Tl4GeSiSe6 (P1) / r2SCAN+rVV10 / mean atoms-in-molecules (AIM) charge on Tl: 0.57 e / mean atoms-in-molecules (AIM) charge on Ge: 1.00 e / mean atoms-in-molecules (AIM) charge on Si: 2.21 e / mean atoms-in-molecules (AIM) charge on Se: -0.92 e
RuFe3Y2 (P6_3/mmc, hexagonal) / r²SCAN / 4d orbital population per Y atom (occupied states): 2.3 / occupied Y 4d band center relative to the Fermi level: -1.94 eV / 3d orbital population per Fe atom (occupied states): 6.7 / occupied Fe 3d band center relative to the Fermi level: -2.49 eV / 4d orbital population per Ru atom (occupied states): 7.5 / occupied Ru 4d band center relative to the Fermi level: -2.11 eV
Y3SeS2 (Immm) / r²SCAN / Vzz(Se): -2.98 ×10²¹ V/m² / asymmetry parameter of the electric field gradient at Se: 0.60 / Vzz(S): 0.69 ×10²¹ V/m² / asymmetry parameter of the electric field gradient at S: 0.35 / absolute value of eQV_zz/h at the sulfur nucleus: 1.16 MHz / highest pure quadrupole resonance frequency of sulfur: 0.592 MHz
ZnPdSc (Cmcm, orthorhombic) / r²SCAN / second-order elastic constant C44: 44.4 GPa / second-order elastic constant C55: 66.8 GPa / second-order elastic constant C66: 39.7 GPa